| Compound | Symmetry | Case | Functional | Remark | Result | observed |
|---|---|---|---|---|---|---|
| B<sub>4</sub>C | Cm, No. 8 | titanium in an interstitial position (Ti<sub>i</sub>) | DD-RSH-CAM | a lower state may be missing; less sure for a partly filled d or f shell; this method missed its lab check | ε(3+/2+) − E<sub>v</sub> 0.66 eV; E<sub>c</sub> − ε(3+/2+) 3.36 eV; ε(2+/+) − E<sub>v</sub> 1.38 eV; E<sub>c</sub> − ε(2+/+) 2.64 eV; ε(+/0) − E<sub>v</sub> 2.05 eV; E<sub>c</sub> − ε(+/0) 1.96 eV | - |
| AlN | - | hydrogen-titanium pair (H<sub>i</sub>–Ti<sub>Al</sub>), energetically preferred configuration in each charge state | DD-r2SCAN | the pair may not be bound; not checked against measurements | ε(2+/0) − E<sub>v</sub> 2.73 eV; linear pressure coefficient of ε(+2/0) − E<sub>VBM</sub> -1 meV/GPa; pressure coefficient of E<sub>C</sub> − ε(+2/0) 45 meV/GPa | - |
| monoclinic HfO<sub>2</sub> | P2<sub>1</sub>/c, No. 14 | carbon in an interstitial position (C<sub>i</sub>) | hybrid DFT (HSE06) | a lower state may be missing; the host's gap may be too narrow; this method missed its lab check | ε(4+/2+) − E<sub>v</sub> 2.21 eV; E<sub>c</sub> − ε(4+/2+) 3.47 eV | - |
| copper adatom on a free-standing trigonal-prismatic (2H) WS<sub>2</sub> monolayer | - | - | rev-vdW-DF2 | such values missed their lab check | ε(+/0) − E<sub>v</sub> 1.00 eV; E<sub>c</sub> − ε(+/0) 0.87 eV; (+1/0) charge transition level relative to the vacuum level -4.93 eV; ε(0/-) − E<sub>v</sub> 2.05 eV; E<sub>c</sub> − ε(0/-) -0.19 eV; (0/-1) charge transition level relative to the vacuum level -3.87 eV | - |
| β-Si3N4 | P63/m | interstitial C, net spin 1 μB at charge -1 and 0 μB at charge -2, in a metastable form at charge -2 | HISS | this method missed its lab check | ε(-/2-) − E<sub>v</sub> 4.35 eV; E<sub>c</sub> − ε(-/2-) 2.28 eV | - |
| 4H-SiC | P63mc | Cd on C's site, on the 2b site with 4 Si neighbours at a mean 1.88 Å | DD-RSH-CAM | - | ε(+/0) − E<sub>v</sub> 2.02 eV; E<sub>c</sub> − ε(+/0) 1.32 eV; ε(0/-) − E<sub>v</sub> 2.76 eV; E<sub>c</sub> − ε(0/-) 0.58 eV | - |
| rutile TiO2 | P42/mnm | Sn on Ti's site | DD-RSH-CAM | not converged with the cell's size; a charge may not be stable | ε(2+/+) − E<sub>v</sub> 0.15 eV; E<sub>c</sub> − ε(2+/+) 3.93 eV | - |
| rutile MgF<sub>2</sub> | - | oxygen in an interstitial position (O<sub>i</sub>) | DD-RSH-CAM | a lower state may be missing; the host's gap may be too wide; this method missed its lab check | ε(+/0) − E<sub>v</sub> 5.02 eV; E<sub>c</sub> − ε(+/0) 9.18 eV; ε(0/-) − E<sub>v</sub> 7.92 eV; E<sub>c</sub> − ε(0/-) 6.29 eV | - |
| Mo on Te's site beside a vacancy of Te across the layer in free-standing monolayer 2H-MoTe2 | - | - | r2SCAN+rVV10 + spin-orbit coupling | such values missed their lab check | ε(2+/+) − E<sub>v</sub> -0.63 eV; E<sub>c</sub> − ε(2+/+) 1.67 eV; (+2/+1) charge transition level relative to the vacuum level -5.58 eV; ε(+/0) − E<sub>v</sub> 0.03 eV; E<sub>c</sub> − ε(+/0) 1.00 eV; (+1/0) charge transition level relative to the vacuum level -4.91 eV | - |
| AlSb | F-43m | Ge on Sb's site | r2SCAN+rVV10 with HSE06 band edges + a hydrogenic model with r2SCAN's band mass | spin-orbit coupling matters here, and is left out; this method missed its lab check | ε(0/-) − E<sub>v</sub> 0.06 eV; E<sub>c</sub> − ε(0/-) 1.70 eV | - |
| single Mg impurity in porous organosilicate glass (SiCOH) with methyl groups numbering two-thirds of the Si atoms | - | averaged over the lowest-energy site in each cell | PBEsol on r2SCAN geometries | not checked against measurements; the glass is a bond-switching model | ε(2+/0) − E<sub>v</sub> 3.02 eV | - |
| Si | - | substitutional indium (In<sub>Si</sub>), energetically preferred configuration in each charge state | DFT (r2SCAN) | - | ε(0/-) − E<sub>v</sub> 0.02 eV; linear pressure coefficient of ε(0/-1) − E<sub>VBM</sub> -2 meV/GPa; pressure coefficient of E<sub>C</sub> − ε(0/-1) -16 meV/GPa | Si (Fd-3m): defect level above the valence band 0.16 eV (for In, 300 K, acceptor) |
| beta-Ga<sub>2</sub>O<sub>3</sub> | - | lithium-fluorine pair (Li<sub>Ga</sub>–F<sub>O</sub>), energetically preferred configuration in each charge state | hybrid DFT (HSE06) | not checked against measurements | ε(+/0) − E<sub>v</sub> 1.07 eV; linear pressure coefficient of ε(+1/0) − E<sub>VBM</sub> -10 meV/GPa; pressure coefficient of E<sub>C</sub> − ε(+1/0) 56 meV/GPa | - |
| isolated Te adatom on an unsupported GaTe monolayer | - | - | r2SCAN+rVV10 + spin-orbit coupling | such values missed their lab check | ε(+/0) − E<sub>v</sub> -0.11 eV; E<sub>c</sub> − ε(+/0) 1.82 eV; (+1/0) charge transition level relative to the vacuum level -5.52 eV; ε(0/-) − E<sub>v</sub> 1.92 eV; E<sub>c</sub> − ε(0/-) -0.21 eV; (0/-1) charge transition level relative to the vacuum level -3.49 eV | - |
| substitutional chlorine pair on neighboring S sites in opposite sublayers of substrate-free monolayer MoS<sub>2</sub> (2H phase) | - | - | dielectric-dependent range-separated hybrid r2SCAN | such values missed their lab check | ε(0/-) − E<sub>v</sub> 2.64 eV; E<sub>c</sub> − ε(0/-) 0.11 eV; (0/-1) charge transition level relative to the vacuum level -4.02 eV | - |
| Al<sub>7</sub>BN<sub>8</sub> | Cm, No. 8 | carbon in an interstitial position (C<sub>i</sub>), ordered alloy | DD-RSH-CAM | a lower state may be missing; this method missed its lab check | ε(4+/2+) − E<sub>v</sub> 1.93 eV; E<sub>c</sub> − ε(4+/2+) 3.99 eV; ε(2+/0) − E<sub>v</sub> 3.23 eV; E<sub>c</sub> − ε(2+/0) 2.69 eV | - |
| bixbyite In<sub>2</sub>O<sub>3</sub> | Ia-3, No. 206 | fluorine-fluorine pair (F<sub>i</sub>–F<sub>O</sub>), energetically preferred configuration in each charge state | HSEsol | not checked against measurements | ε(+/0) − E<sub>v</sub> 0.26 eV; linear pressure coefficient of ε(+1/0) − E<sub>VBM</sub> -10 meV/GPa; pressure coefficient of E<sub>C</sub> − ε(+1/0) 45 meV/GPa | - |
| zinc-blende InP | F-43m | interstitial Pt | DD-RSH-CAM | a lower state may be missing; spin-orbit coupling matters here, and is left out; less sure for a partly filled d or f shell; this method missed its lab check | ε(+/0) − E<sub>v</sub> 0.42 eV; E<sub>c</sub> − ε(+/0) 1.03 eV | - |
| Cl adatom defect on a suspended 1T-ZrS<sub>2</sub> monolayer | - | - | hybrid DFT (HSE06) | such values missed their lab check | ε(+/-) − E<sub>v</sub> 0.95 eV; E<sub>c</sub> − ε(+/-) 1.10 eV; (+1/-1) charge transition level relative to the vacuum level -6.16 eV | - |
| O_i in a-In-Ga-Zn-O (In:Ga:Zn = 3:1:2) | - | site that forms a peroxide in charge state 0, with one O bonded to Ga at 1.92 Å and Zn at 1.98 Å and the other to Ga at 2.02 and 2.09 Å | hybrid DFT (HSE06) | a learned potential made the glass; not checked against measurements, and a related check on crystals missed; one site in one model | ε(0/2-) − E<sub>v</sub> 1.58 eV | - |
| Ir atom dissolved interstitially in amorphous Al<sub>2</sub>O<sub>3</sub> | - | averaged over the lowest-energy site in each cell | DD-PBE0 on r2SCAN geometries | not checked against measurements; a learned potential made the glass | ε(3+/2+) − E<sub>v</sub> 2.81 eV; ε(2+/+) − E<sub>v</sub> 3.50 eV; ε(+/-) − E<sub>v</sub> 4.66 eV | - |
| Pb2ZrTiO6 | R3m | interstitial Ta | G₀W₀@r2SCAN + r2SCAN relaxation energies | a lower state may be missing; the guest may have taken a host atom's site; spin-orbit coupling matters here, and is left out; less sure for a partly filled d or f shell; the host's gap is unsure; not converged with the cell's size; not checked against measurements | ε(4+/3+) − E<sub>v</sub> 3.09 eV | - |
| Se vacancy in free-standing puckered monolayer SnSe | - | - | hybrid DFT (HSE06) | one charge is never the lowest in HSE06 (negative U); such values missed their lab check | ε(0/-) − E<sub>v</sub> 1.26 eV; E<sub>c</sub> − ε(0/-) 0.34 eV; (0/-1) charge transition level relative to the vacuum level -3.52 eV | - |
| Zr on Se's site in free-standing monolayer 1T-ZrSe2 | - | - | r2SCAN+rVV10 | a shallow level, mostly set by the cell's size; depends on the cell's size; the same atoms are lower as another defect; such values missed their lab check | ε(+/0) − E<sub>v</sub> 0.71 eV; E<sub>c</sub> − ε(+/0) 0.13 eV; (+1/0) charge transition level relative to the vacuum level -5.28 eV | - |